Computed values

When AgCd$_{4}$Al(BF$_{4}$)$_{4}$F$_{12}$ (P-1, triclinic) is calculated with HSE06, the calculated smallest valence-to-conduction band separation at the same k-point is 1.91 eV and the calculated E$_{g}$ (with SOC) is 1.89 eV. When ilmenite-type KSbO$_{3}$ is calculated with HSE06, the calculated smallest valence-to-conduction band separation at the same k-point is 4.92 eV and the calculated E$_{g}$ (with SOC) is 4.72 eV.